Simulation summary

compound	symmetry	system	theory	remark	energy of substitution [eV]
orthorhombic FeCuGe₄	Fmmm	Mo at the Fe position, sublattice concentration 1/4	MS-PBEl	doubtful: it includes the strain energy of another functional's geometry	0.6
trigonal MoN (molybdenum mononitride)	P3m1	Sc at the Mo position, sublattice concentration 1/18	r²SCAN+SOC	-	-3.8
BaCa4Mg	P4/mmm	Pb substituting for Mg, 1 in 4	hybrid DFT (HSE06)	doubtful: it includes the strain energy of another functional's geometry	-1.5
triclinic CuInBrI₃	P1	Al at the In position, sublattice concentration 1/5	DFT (r2SCAN)	-	-0.7
ScPtGa	P-6m2	Nb substituting for Sc, 1 in 12	DFT (r2SCAN)	doubtful: the cells may differ in a second way, such as a distortion that only some of them made, so their differences needn't come from the stated change	1.3
tetragonal Hf₄IrPd	P4/mcc	Au at the Pd position, sublattice concentration 1/4	DFT-PBEsol	-	0.3
cubic TiCu₂Al	Fm3̄m	Sb at the Cu position, sublattice concentration 1/16	DFT-PBEsol	doubtful	2.0
Ti3WAl2	P4/mmm	Mo substituting for W, 1 in 4	DFT (r2SCAN)	-	-0.3
tetragonal MgScPd₄Ga₂	P4/mmm	Ag at the Pd position, sublattice concentration 1/16	DFT (r2SCAN)	-	1.3
4Hc-tantalum diselenide	-	Ti at the Ta position (site 1 of 2), sublattice concentration 1/16	vdW-DF-cx	doubtful: it includes the strain energy of another functional's geometry	-0.5
cubic Y₃AlN	Pm3̄m	Zn at the Al position, sublattice concentration 1/7	DFT (r2SCAN)	-	0.5
Ga3Al4As7	I-4m2	In substituting for Ga (site 1 of 2), 1 in 6	DFT-PBEsol	-	0.3
rhombohedral VCo₂Si₃	R3m	Ni at the Co position (next to 7 Si and 1 V), sublattice concentration 1/8	DFT (LDA)	doubtful: it includes the strain energy of another functional's geometry	0.0
tetragonal BaSr₂AlO₄F	I4/mcm	Cd at the Sr position, sublattice concentration 1/8	hybrid DFT (HSE06)	-	4.4
4H-germanium	-	substitutional Mo impurity (site 2 of 2), sublattice concentration 1/32	DFT (r2SCAN)	-	2.6
tetragonal germanium dioxide	-	Be at the Ge position, sublattice concentration 1/8	DFT (r2SCAN)	-	3.2